DFT results

According to PBE+D4, a neutral H interstitial defect (H_i) in Ga3InSSe3 (space group #156) (supercell of 32 atoms) (remark: doubtful: the moment doesn't fit the electron count, so bands are partly filled on this k-mesh) has a total spin moment m_s of the cell of 0.555 μB and a largest on-site spin moment of 0.163 μB. According to PBE, the (001) face of CrB-type BNb (4.8 Å thick layer) has an average nearest-neighbor distance ⟨d_NN⟩ of 2.066 angstrom, a film thickness t from the outermost nuclear positions of 3.044 angstrom and a shortest interatomic distance of 1.786 angstrom. At the LDA level, the (10-11) face of AlNi (space group #191) (4.8 Å thick layer) shows a near-Fermi-level density of states (DOS, window half-width ≈ 0.2 eV) of 0.641 states/eV per atom. At the PBEsol level, Hf2N3Si2Zr3 (space group #71) shows an E_form of -1.10 eV atom⁻¹. According to LDA, a 2D slab of ordered CrCl1.5Br1.5 has a magnetic moment per atom of 0.75 Bohr magnetons per atom. At the PBEsol level, Si on the In site (Si_In) in ordered Sc0.5In0.5N (space group #123) (1-in-8 replacement) shows an a-axis lattice constant of 3.191 angstrom, a unit cell dimension c of 4.599 angstrom, a mean dopant–neighbour distance over the 6 closest atoms of 2.053 angstrom and a relative change in mean atomic volume of -1.935 %. According to WC, ordered TiGe0.5Si1.5 (space group #21) has a near-Fermi-level density of states (DOS, window half-width ≈ 0.4 eV) of 0.369 states/eV per atom. At the PBEsol level, the (11-20) face of ordered Si0.5Sn0.5 (space group #194) (3.8 Å thick layer) shows a surface energy per unit area of 0.64 J/m².